DFT results

α-cristobalite SiO2(101) with 4.9 Si-H per nm², etch step (*O)3SiH + HF(g) + H2O(g) → (*O)3SiF + H2(g) + H2O(g) (HF replacing H, with H2O as the proton's relay), 1.63 nm² supercell by HSE06-D3(BJ)//r2SCAN+rVV10 -> calculated thin-slab bandgap (before the etch step, surface states included) 8.44 eV, energy of the highest occupied state of the initial slab, referenced to vacuum -8.95 eV, energy of the lowest unoccupied state of the initial slab, referenced to vacuum -0.51 eV, calculated Eg of the thin slab at the TS, surface states included 7.21 eV, calculated electronic gap of the thin product slab (surface states included, no gas-phase products present) 8.49 eV, slab HOMO energy vs. vacuum after reaction, with any gas-phase product removed -9.13 eV
H/Si(111) at a coverage of one H on every top-layer Si atom, etch step (*Si)Si(OH)3 + H2O(g) + H2O(g) → *SiH + H2O(g) + Si(OH)4(g) (H2O breaking the last Si-Si back bond, with a second H2O as the proton's relay; once the site has reacted with 2 H2O), 1.15 nm² supercell by HSE06-D3(BJ)//r2SCAN+rVV10 (remark: its k-points omit Γ, so the gap may be too wide; may include the relief of strain in an etched pit) -> calculated electronic gap of the thin product slab (surface states included, no gas-phase products present) 1.93 eV, slab HOMO energy vs. vacuum after reaction, with any gas-phase product removed -5.30 eV, E_LUMO of the reacted slab (E_vac = 0, any gas product removed) -3.38 eV
a-Si3N4 (NH2 areal density = 4.3 nm⁻², NH areal density = 4.3 nm⁻²), etch step (*N)3SiF + HF(g) → (*N)2SiF2 + *NH (HF breaking the Si-N back bond), site: Si, initial bonds: F 1.60 Å, N 1.73 Å, N 1.76 Å, N 1.78 Å, bond broken: 1.78 Å, cell area: 1.16 nm² by HSE06-D3(BJ)//r2SCAN+rVV10 (remark: its edge-sharing tetrahedra may be unusually reactive; one patch of a glass that a learned potential made; one site of one small amorphous model; the surface is metastable, as it has a lower form) -> calculated electronic band gap of the product-adsorbed thin slab, with surface states included 4.60 eV